Calculated properties

Within rev-vdW-DF2, SiBr₄ adsorbed on C49 TiSi₂(021) with Si termination (a < c < b setting) is found to have a length of the longest Br-Si bond within the adsorbed species of 2.22 Å. SiHBr₃ adsorbed on Si-terminated t-MoSi₂(112) was studied in rev-vdW-DF2, where its length of the longest Br-Si bond within the adsorbed species equals 2.23 Å and its Si–H bond distance in the adsorbate equals 1.48 Å.